First-principles data

Formula & Case & Method & Remark & Al 2p3/2 binding energy (referenced to the vacuum level of the adsorbate-free surface, calibrated to one measured line) [eV] \\
\hline
F-terminated amorphous Al2O3 (7.2 F nm⁻²) & surface Al atom (bonded to 2 F and O, and to F of the adsorbate; 0.2 Å below the adsorbate-free surface's top heavy atom) beside intact adsorbed BF3, adsorbed at a surface density of 0.90 × 10¹⁴ per cm² & r2SCAN ΔSCF on r2SCAN+rVV10 geometries & its lab check passed, but had no case like this; one small patch, and a learned potential made the glass; the surface is metastable, as it has a lower form; its calibration, in a metal, may not carry over; a bond of the surface opens & 81.31 \\